Computed values

Within DFT-PBEsol, ScInN2 [Pmmn] (-1% uniaxial strain along [001]) (remark: without LO-TO splitting) is found to have an ω_max(Γ) of 576 cm-1. Within DFT-r2SCAN, Sn4O2F2IBr [Cmm2, No. 35] is found to have an E_f of -1.49 eV atom⁻¹.